Calculated properties

Ru5Au (P4/mmm) | vdW-DF-cx | density of states within about 0.2 eV of the Fermi level: 1.113 states/eV per atom
HfZr4In (P4/mmm) | WC | density of states within about 0.2 eV of the Fermi level: 1.144 states/eV per atom
Nb3V5Pt (Imm2) | r²SCAN | density of states within about 0.2 eV of the Fermi level: 0.945 states/eV per atom
MgSc3Au2 (P4/mmm) | HSE | density of states within about 0.2 eV of the Fermi level: 0.525 states/eV per atom
HfTiW2C3 (Cm), at the lattice parameters of TiNbW2C3 | mBEEF | density of states within about 0.2 eV of the Fermi level: 0.324 states/eV per atom
Ru2PtAl3 (Cmmm) | r²SCAN+rVV10 (remark: doubtful: the average over energy may be far from the value at the Fermi level itself, and can even change the other way) | density of states within about 0.2 eV of the Fermi level: 0.228 states/eV per atom
CuNiAl (P3m1) | DFT-LDA | density of states within about 0.2 eV of the Fermi level: 0.659 states/eV per atom
SrAu2Zn2 (P4/nmm) | HSE (remark: doubtful) | density of states within about 0.2 eV of the Fermi level: 0.387 states/eV per atom
SnTe2 (P-3m1) | r²SCAN | density of states within about 0.2 eV of the Fermi level: 0.508 states/eV per atom | mean Fermi velocity: 8.199 10⁵ m/s
Ti2Co3Ni2Al3 (P4mm) | r²SCAN | density of states within about 0.2 eV of the Fermi level: 0.582 states/eV per atom | spin polarisation near the Fermi level: 14.62 % | largest spin moment on one atom: 1.235 μB
Mg3Y2Co2 (C2/m) | mBEEF | density of states within about 0.2 eV of the Fermi level: 0.677 states/eV per atom
LuCuO3 (Pm-3m), at the lattice parameters of LaCuO3 | TPSS | density of states within about 0.2 eV of the Fermi level: 0.220 states/eV per atom